First-principles data

The (001) surface of ordered Mg<sub>0.8</sub>Cd<sub>0.2</sub>O [I4/m] was studied in DFT (r2SCAN), where its surface energy σ equals 0.9 J m-2. The (100) surface of NaCl-type magnesium telluride was studied in DFT (r2SCAN), where its surface energy σ equals 0.3 J m-2.